DFT results

ThS2 [Fm-3m]
functional: r2SCAN+rVV10
magnetic moment: 0.00 μB per atom

CsScH2As2O8 [P-1]
functional: r2SCAN
magnetic moment: 0.00 μB per atom

1T-ZrTe2 [P-3m1]
functional: r2SCAN+D4
magnetic moment: 0.00 μB per atom

LaNiAl2 [Cmcm]
functional: r2SCAN
magnetic moment: 0.00 μB per atom

NiBe4Al [P6_3mc]
functional: r2SCAN
magnetic moment: 0.00 μB per atom

LiYTe2 [P3m1]
functional: r2SCAN+rVV10
magnetic moment: 0.00 μB per atom

InAlWO6 [P312]
functional: r2SCAN+rVV10
magnetic moment: 0.00 μB per atom

orthorhombic MnFeP [Pnma]
functional: PBE
magnetic moment: 0.80 μB per atom

Y3Ni2Rh2I [P-6m2]
functional: r2SCAN+rVV10
remark: the magnetic order is undecided
magnetic moment: 0.00 μB per atom

SrCa2V2O8 [R-3]
functional: r2SCAN
magnetic moment: 0.00 μB per atom

Ti2Ta3AlC4 [P-6m2]
functional: r2SCAN
magnetic moment: 0.00 μB per atom

Gd2Ni [R-3m]
functional: r2SCAN
magnetic moment: 0.00 μB per atom

Pt3Al [Fm-3m]
functional: r2SCAN
magnetic moment: 0.00 μB per atom

tetragonal Ba2YTaO6
functional: r2SCAN
magnetic moment: 0.00 μB per atom

TiP4 [C2/c]
functional: r2SCAN
magnetic moment: 0.00 μB per atom

Ba3Nb8O13 [Cmmm]
functional: r2SCAN+rVV10
magnetic moment: 0.00 μB per atom

YPd2Ga3 [P6/mmm]
functional: r2SCAN
magnetic moment: 0.00 μB per atom

ZrGa2 [Cmcm]
functional: r2SCAN
magnetic moment: 0.00 μB per atom

PbGd2I2 [P-3m1]
functional: r2SCAN+rVV10
magnetic moment: 0.00 μB per atom

Sr2CoTaO6 [Fm-3m]
functional: r2SCAN+U
magnetic moment: 0.00 μB per atom

AlTaO4 [I4_1md]
functional: r2SCAN
magnetic moment: 0.00 μB per atom

ferroelastic Pb3(PO4)2
functional: r2SCAN
magnetic moment: 0.00 μB per atom

LuTeCl [C2/m]
functional: vdW-DF-cx
magnetic moment: 0.00 μB per atom

YTaON2 [Cc]
functional: r2SCAN
magnetic moment: 0.00 μB per atom